First-principles data

Calculations on a Zn atom (bonded to 5 O; 3.50 Å from the defect) at interstitial H (charge -1; as H on metal; nearest metals Ga at 1.7 Å, Zn at 1.8 Å, Ga at 2.2 Å, Zn at 3.0 Å and Ga at 3.1 Å) in amorphous Ga-Zn oxide (Ga:Zn = 2:1) with r2SCAN (remark: not checked against measurements; a learned potential made the glass; usually not the lowest form at this charge; without the cell's charged background, about 0.2 eV higher per unit of positive charge; with the core hole its sign may differ) yield an initial-state contribution to the Zn 1s binding energy shift from the average over Zn atoms in the defect-free film of 0.20 eV and a Zn 1s binding energy shift in the initial-state approximation, relative to the same atom without the defect of 0.08 eV.
Calculations on a single Ni adatom at an A step (with a square microfacet) of Ag(111) with RPBE (remark: the same calculation in r2SCAN+rVV10 missed its lab check on metal adatoms; functionals disagree on its spin) yield an atomic adsorption energy at the ascending step edge, relative to the free atom (negative if bound) of -2.718 eV.